Simulation summary

Calculations on a Zn atom (bonded to 4 O; 3.30 Å from the defect) at an O vacancy with one H 4.3 Å away (charge -1; as H on metal; the missing O was bonded to 2 In and 2 Zn; the metals nearest to the vacant site are In at 1.7 Å, Zn at 1.9 Å, Zn at 2.0 Å, Zn at 2.6 Å and Zn at 3.3 Å) in amorphous In-Ga-Zn oxide (In:Ga:Zn = 1:1:2) with r²SCAN (remark: such values missed their lab check; a learned potential made the glass; it may ionize in a larger cell; metals trap two of the electrons, and in HSE06 such forms are almost never as stable as charge +1; includes a lasting rearrangement of the glass) yield a zinc-67 quadrupolar coupling C_Q of -9.1 MHz and an EFG tensor asymmetry of 0.47. With transition-state theory with Eckart tunneling on PW6B95-D3(BJ)//ωB97X-D3(BJ), we obtain for the gas-phase ligand exchange SnCl2 + Si(CH3)3(N(CH3)2) → Sn(N(CH3)2)Cl + SiCl(CH3)3 (remark: not checked against measurements) a log10(k∞/cm³ molecule⁻¹ s⁻¹) at 100 °C of -24.6, a log10(k∞/cm³ molecule⁻¹ s⁻¹) at 200 °C of -22.9, a log10(k∞/cm³ molecule⁻¹ s⁻¹) at 300 °C of -21.8 and a log10(k∞/cm³ molecule⁻¹ s⁻¹) at 400 °C of -21.0. Calculations on a Ga atom (bonded to 4 O; 3.49 Å from the defect) at interstitial H (charge -1; as a hydroxyl; nearest metals Ga at 2.4 Å, In at 2.6 Å, Ga at 2.6 Å, Ga at 2.9 Å and In at 3.2 Å) in amorphous indium-gallium oxide (1:5 In:Ga) with r²SCAN (remark: not checked against measurements; a learned potential made the glass; metals trap two of the electrons, and in HSE06 such forms are almost never as stable as charge +1; includes a lasting rearrangement of the glass; without the cell's charged background, about 0.2 eV higher per unit of positive charge; with the core hole its sign may differ) yield an initial-state chemical shift of the Ga 1s binding energy from its mean in the defect-free film of 0.13 eV and an initial-state ΔBE(Ga 1s) vs. the same atom without the defect of -0.02 eV. With r²SCAN+rVV10, we obtain for a ferroelectric Pca2_1 Hf0.5Zr0.5O2(001) film sandwiched between Ti-terminated TiN(111) electrodes under short-circuit conditions (8 cation planes thick, ordered alloy, rock-salt TiN strained to fit the film, abrupt single-domain model, polarization counted from cubic fluorite, polarized from bottom to top, with one added O atom between cation planes 6 and 7 from the bottom, one per 79 Å², neutral cell, planes counted from the interface that the polarization points away from) (remark: not checked against measurements; the film became distorted at an interface) a cation–anion polar displacement along the film normal in cation plane 2 of 0.26 Å, a cation–anion polar displacement along the film normal in cation plane 3 of 0.27 Å, a cation–anion polar displacement along the film normal in cation plane 4 of 0.27 Å, a cation–anion polar displacement along the film normal in cation plane 5 of 0.28 Å, a cation–anion polar displacement along the film normal in cation plane 6 of 0.28 Å and a cation–anion polar displacement along the film normal in cation plane 7 of 0.17 Å. Calculations on a Ga atom (with a share of the trapped electrons; neighbours O at 1.91, 1.92 and 1.99 Å; nearest metal Zn at 2.53 Å; 1.58 Å from the defect) at an O vacancy with one H 2.5 Å away (charge -1; as H on metal; the missing O was bonded to 1 Ga and 2 Zn; the metals nearest to the vacant site are Ga at 1.6 Å, Zn at 1.7 Å, Zn at 2.2 Å, Ga at 2.9 Å and Ga at 3.3 Å) in amorphous gallium-zinc oxide (1:1 Ga:Zn) with r²SCAN ΔSCF (remark: not checked against measurements; a learned potential made the glass; metals trap two of the electrons; without the cell's charged background, about 0.2 eV higher per unit of positive charge) yield a Ga 2p core-level shift (CLS) from the mean Ga binding energy in the pristine film of -0.38 eV. Calculations on H_i in a-InGaZnO4 (quench rate 270 K/ps) (average over samples) with HSE06 + transition-state theory with r²SCAN prefactors (remark: a learned potential made the glass; the activation energy is too high, to judge by measurements) yield a log10 of the effective defect diffusivity in cm²/s at 100 °C, Fermi level at the conduction band minimum, including trapping at charge -1 of -18.7. Calculations on the reaction Sn-O + H2 → Sn-H + H-O of one molecule with one Sn-O bond in a-ZnSnO3 (for one 2.18 Å Sn–O linkage taken as typical, its attacked Sn having 6 bonds to O and its outgoing O having 1 to Zn and 2 to Sn, at 96° and 118° to the linkage) with PBE0-D3(BJ) on r²SCAN+rVV10 geometries (remark: a learned potential made the glass; reducing the cations instead may be far more favourable; the molecule falls apart with no barrier) yield a calculated band gap Eg of the simulation cell (Γ point, product) of 3.04 eV. With HSE06 (relaxed in HSE06), we obtain for oxygen interstitial defect in amorphous In-Ga-Zn oxide of metal composition In:Ga:Zn = 2:3:1 (site hosting a peroxide anion at net defect charge 0, cation–O distances 2.09 Å (Ga), 2.26 and 2.42 Å (both In) for one atom, 2.18 and 2.28 Å (both In) for the other) (remark: a learned potential made the glass; not checked against measurements, and a related check on crystals missed; one site in one model; includes a lasting rearrangement of the glass; a lower form of another sort isn't counted) a (0/−) level's depth below the conduction band minimum of 0.77 eV, a (−/2−) level's depth below the conduction band minimum of 1.75 eV, a (0/−) level relative to the valence band maximum of 2.13 eV and a (−/2−) level relative to the valence band maximum of 1.15 eV.